4H-SiC (P63mc) with Mn on 6.25% of the C sites (3.0×10²¹ cm⁻³), periodic array of neutral dopants, site beside 4 Si (hexagonal), at the undoped r2SCAN lattice, site symmetry m, no spin-orbit coupling by TASK on r²SCAN geometries (remark: not checked against measurements; another form is close in energy, and other methods may prefer it) → calculated mean energy of the lowest minority-spin impurity band in the gap (above the valence band edge) 0.27 eV, calculated bottom of the lowest minority-spin impurity band in the gap (above the valence band edge) -0.16 eV, calculated top of the lowest minority-spin impurity band in the gap (above the valence band edge) 0.59 eV, filling of the lowest minority-spin impurity band in the gap 100 %, share on Mn of the lowest minority-spin impurity band in the gap 47 %, share on Mn's neighbors of the lowest minority-spin impurity band in the gap 24 %
InAlP2:C (P-4m2, 12.5% of Al sites, [C] = 1.4×10²¹ cm⁻³), ordered alloy, periodic neutral dopants, undoped r2SCAN lattice, site symmetry m, no SOC by TASK on r²SCAN geometries (remark: not checked against measurements; another form is close in energy, and other methods may prefer it; the valence band edge is ill-defined) → calculated mean energy of the lowest minority-spin impurity band in the gap (above the valence band edge) 0.07 eV, calculated bottom of the lowest minority-spin impurity band in the gap (above the valence band edge) -0.18 eV, calculated top of the lowest minority-spin impurity band in the gap (above the valence band edge) 0.38 eV, filling of the lowest minority-spin impurity band in the gap 100 %, share on C of the lowest minority-spin impurity band in the gap 1 %, share on C's neighbors of the lowest minority-spin impurity band in the gap 47 %
3C-SiC (F-43m) with In on 6.25% of the C sites (3.0×10²¹ cm⁻³), periodic array of neutral dopants, at the undoped r2SCAN lattice, no spin-orbit coupling by LAK on r²SCAN geometries (remark: not checked against measurements; the valence band edge is ill-defined) → calculated mean energy of the lowest minority-spin impurity band in the gap (above the valence band edge) 1.39 eV, calculated bottom of the lowest minority-spin impurity band in the gap (above the valence band edge) 1.18 eV, calculated top of the lowest minority-spin impurity band in the gap (above the valence band edge) 1.88 eV, filling of the lowest minority-spin impurity band in the gap 99 %, share on In of the lowest minority-spin impurity band in the gap 30 %, share on In's neighbors of the lowest minority-spin impurity band in the gap 28 %